Calculated properties

[MACE-MPA-0 (machine-learned potential)] Ru2Co2NiSi10 (Cm): bulk modulus K = 168 GPa
[GGA-PBEsol] PbSiGe2 (No. 115), lattice fixed to that of SnSiGe2: bulk modulus K = 70 GPa
[GFN1-xTB (tight binding)] ordered MoS0.75SeTe0.25 (No. 6) (remark: doubtful: it relaxed to a cell whose proportions differ from the given one's by over 8%): bulk modulus K = 52 GPa
[SevenNet-0 (machine-learned potential)] ordered W0.5Mo0.5Si2 (No. 3): bulk modulus K = 205 GPa